Calculated properties

crystal & space group & theory & result \\
\hline
BaLaYSnOS & Cmcm & r2SCAN+rVV10 & compression modulus 66 GPa \\
Bi2Mg4O9 & Pbcn & r2SCAN meta-GGA & formation enthalpy -2.02 eV atom⁻¹ \\